Calculated properties

[r²SCAN+rVV10] Sc2AlInN4 (scandium aluminum indium nitride) (space group Pmm2): effective mass of electrons = 0.55 m_e
[vdW-DF-C09] Hf2ZrTiS8 (space group P2/m), sheet, 2 layers: effective mass of electrons = 0.53 m_e
[TPSS] In2SiGeO7 (space group Cm): effective mass of electrons = 0.31 m_e
[optB86b-vdW] Na2TaNbO6 (sodium tantalum niobium oxide) (space group P4/m): effective mass of electrons = 0.43 m_e
[LAK] SrHfSi3O9 (space group P-6c2): effective mass of electrons = 0.52 m_e
[GGA-PBE] Cd2Zn3Se4Te (space group Imm2): effective mass of electrons = 0.06 m_e
[GGA-PBE] Cu2InAlO4 (copper indium aluminum oxide) (space group C2/m): effective mass of electrons = 0.50 m_e
[PBE+D3(BJ)] ZrSn2S6 (space group C2/m), sheet, 2 layers: effective mass of electrons = 1.09 m_e
[GGA-PBE] Y3TlZnAs4 (yttrium thallium zinc arsenide) (space group P-43m): effective mass of electrons = 0.70 m_e
[SCAN] GaTe (gallium telluride) (space group R3m), two-dimensional crystal, N = 4 layers: effective mass of electrons = 0.26 m_e
[GGA-PBEsol] RbKZn2F6 (rubidium potassium zinc fluoride) (space group Fm-3m): effective mass of electrons = 0.42 m_e
[GGA-PBE] YInGa2Al2N6 (space group Cm): effective mass of electrons = 0.18 m_e
[GGA-PBEsol] CdAl2Se4 (space group C2): effective mass of electrons = 0.18 m_e
[GGA-PBE] Mg2Zn2H5F3 (space group Cm): effective mass of electrons = 0.47 m_e
[GGA-PBEsol] rutile (TiO2) (remark: doubtful): effective mass of electrons = 0.83 m_e; vs measured: TiO2 (anatase, I41/amd): electron mass 1 m_e (approximate)
[r2SCAN meta-GGA] GeC2O6 (space group C222): effective mass of electrons = 0.69 m_e